Compound, Space group, System, Theory, Remark, Result
chromium monocarbide, #139, constrained to the CrN lattice, PBEsol, -, average nearest-neighbor distance 2.032 Å; mean bond length between the C site and its 6 nearest neighbours 2.038 Å
Al4P3N, P-43m, -, SevenNet-l3i5 (machine-learned potential), -, VRH shear modulus G 35.88 GPa; aggregate Young's modulus Y (VRH) 96.60 GPa; elastic stiffness c11 135.4 GPa; elastic stiffness c12 89.33 GPa; elastic stiffness c44 48.30 GPa; Hill-averaged Poisson ratio 0.346
La4HfZr2O12, #148, -, PBEsol, -, hole conductivity effective mass (directional harmonic mean) 1.082 m_e
SnSeS, -, 2D sheet, PBEsol, doubtful, E_vac − E_VBM 6.51 eV
Zr2InN MAX phase, -, -, LDA, -, cell volume per atom 16.8 Å3/atom
gamma-triphosphorus pentanitride, -, -2.4% biaxial strain parallel to (001), rSCAN, -, computed smallest valence-to-conduction band gap at the same k-point 3.906 eV
InGaNAs, #25, -, PBE, without LO-TO splitting, maximum zone-center phonon frequency (no LO-TO splitting) 426 1/cm
Na4MgAu, #97, -, PBE, -, "near-Fermi-level density of states (DOS, window half-width ≈ 0.2 eV) 0.394 states/eV per atom"